Computed values

the gas-phase ion-pair formation e⁻ + 2-C4F8 → CF3CFCCF3⁺ (rearranged) + F⁻ + e⁻ (parent molecule: (E)-octafluoro-2-butene) was studied in r²SCAN-D4//ωB97X-D3(BJ) (remark: not checked against measurements), where its thermochemical threshold E_th(0 K) equals 9.72 eV.

dissociative electron ionisation of an isolated AlF molecule (products: Al, F⁺, 2 e⁻) was studied in ωB97M-V//ωB97X-D3(BJ) (remark: not checked against measurements), where its thermochemical threshold E_th(0 K) equals 24.44 eV.

the gas-phase electron-impact dissociative ionization MoBr₅ + e⁻ → Br⁺ + MoBr₄ + 2e⁻ was studied in PBE0-D3(BJ)//ωB97X-D3(BJ) (remark: not checked against measurements), where its thermochemical threshold E_th(0 K) equals 13.01 eV.

the electron-induced heterolytic cleavage PtCl(CO)₂ → Pt(CO)₂⁺ + Cl⁻ in the gas phase was studied in r²SCAN-D4//ωB97X-D3(BJ) (remark: not checked against measurements), where its thermochemical threshold E_th(0 K) equals 8.04 eV.

the gas-phase dissociative ionization e⁻ + NiCl2(OH2) → NiCl(OH2)⁺ + Cl + 2 e⁻ was studied in CCSD(T)//ωB97X-D3(BJ) (remark: not checked against measurements), where its thermochemical threshold E_th(0 K) equals 11.42 eV.

the gas-phase electron-impact dissociative ionization InH₃(AsH₃) + e⁻ → H⁺ + InH₂(AsH₃) + 2e⁻ was studied in ωB97M-V//ωB97X-D3(BJ) (remark: not checked against measurements), where its thermochemical threshold E_th(0 K) equals 16.58 eV.

the gas-phase dissociative electron attachment e⁻ + RuCp(SiH3)(CO) → Ru(SiH3)(CO)⁻ + Cp was studied in ωB97M-V//ωB97X-D3(BJ) (remark: not checked against measurements; a ground state's spin is unsure), where its thermochemical threshold E_th(0 K) equals 3.11 eV.

the gas-phase electron-impact dissociative ionization CoF₂(NH₂) + e⁻ → F⁺ + CoF(NH₂) + 2e⁻ was studied in r²SCAN-D4//ωB97X-D3(BJ) (remark: not checked against measurements; an electronic state is unsure), where its thermochemical threshold E_th(0 K) equals 21.40 eV.

the gas-phase dissociative electron attachment e⁻ + GeMe3(OMe) → GeMe3⁻ + OCH3 was studied in PBE0-D3(BJ)//ωB97X-D3(BJ) (remark: not checked against measurements), where its thermochemical threshold E_th(0 K) equals 2.69 eV.

the gas-phase dissociative ionization e⁻ + TeOF3 → TeOF2 + F⁺ + 2 e⁻ was studied in B2GP-PLYP-D3(BJ)//ωB97X-D3(BJ) (remark: not checked against measurements), where its thermochemical threshold E_th(0 K) equals 19.08 eV.

Within CCSD(T)//ωB97X-D3(BJ), dissociative electron attachment to gas-phase ZrCl₃I yielding I⁻ and ZrCl₃ (remark: not checked against measurements) is found to have a thermochemical threshold E_th(0 K) of 0.43 eV.

the gas-phase dissociative ionization e⁻ + SiMeCl2 → SiMeCl⁺ + Cl + 2 e⁻ was studied in CCSD(T)//ωB97X-D3(BJ) (remark: not checked against measurements), where its thermochemical threshold E_th(0 K) equals 11.92 eV.

the gas-phase dissociative ionization e⁻ + Ge(CH2tBu)Cl3 → Ge(CH2tBu)Cl2⁺ + Cl + 2 e⁻ was studied in r²SCAN-D4//ωB97X-D3(BJ) (remark: not checked against measurements), where its thermochemical threshold E_th(0 K) equals 11.20 eV.

the gas-phase dissociative ionization e⁻ + (SiMe2O)3 → C6H17O3Si3 (SMILES [CH2][Si]1(C)O[Si](C)(C)O[Si](C)(C)O1) + H⁺ + 2 e⁻ (parent molecule: hexamethylcyclotrisiloxane) was studied in PBE0-D3(BJ)//ωB97X-D3(BJ) (remark: not checked against measurements), where its thermochemical threshold E_th(0 K) equals 17.85 eV.

Within PBE0-D3(BJ)//ωB97X-D3(BJ), the gas-phase dissociative ionization e⁻ + AsH2(OH) → AsH(OH)⁺ + H + 2 e⁻ (remark: not checked against measurements) is found to have a thermochemical threshold E_th(0 K) of 11.22 eV.

Within r²SCAN-D4//ωB97X-D3(BJ), the gas-phase dissociative ionization e⁻ + ZrCl3(SMe) → ZrCl2(SMe) + Cl⁺ + 2 e⁻ (remark: not checked against measurements) is found to have a thermochemical threshold E_th(0 K) of 18.07 eV.